At the LAK with a full core hole on r²SCAN geometries level, an O atom (neighbours Ga at 1.84 Å (which has 4 O), Ga at 1.88 Å (4 O), In at 2.09 Å (6 O)) in amorphous InGaZnO4 (cooled at 3 K/ps) (defect-free, quenched sample 7, 1 eV broadening, energy scale calibrated to ZnO's measured peak) (remark: not checked against measurements; a learned potential made the glass) shows an O K-edge XAS peak cross-section (1st of 3 peaks) of 1.26 Mb, an O K-edge absorption cross section at the 2nd of 3 peaks of 0.60 Mb and an absolute height of the 3rd of 3 oxygen K-edge absorption peaks of 0.39 Mb.